| crystal | symmetry | functional | mean on-site force constant Φ$_{ii}$ of Zr [N/m] | mean on-site force constant Φ$_{ii}$ of Mo [N/m] | mean on-site force constant Φ$_{ii}$ of O [N/m] |
|---|---|---|---|---|---|
| zirconium(IV) molybdate | #31 | r2SCAN meta-GGA | 321 | 953 | 260 |